Calculated properties

B2 SrCd(110) surface | r2SCAN (remark: on (110), next to Cd and Sr) | energy of CH4's fragments side by side in r2SCAN: 0.22 eV
Mg2CuZn(331) surface (Fm-3m, no. 225) | r2SCAN (remark: on (331), C next to Mg and Zn, H to Cu) | energy of CH4's fragments side by side in r2SCAN: 0.16 eV
hcp Dy (P63/mmc), (0001) surface | r2SCAN (remark: on (0001)) | energy of CH4's fragments side by side in r2SCAN: -1.29 eV
hexagonal ReB2 (P63/mmc), (10-10) surface | r2SCAN (remark: on (10−10), nearest to B) | energy of CH4's fragments side by side in r2SCAN: -0.92 eV